DFT results

Q: What does r2SCAN+rVV10 give for Cd6SSe2Te3 (Pm, No. 6)?
A: The conduction-band effective mass is 0.09 mₑ.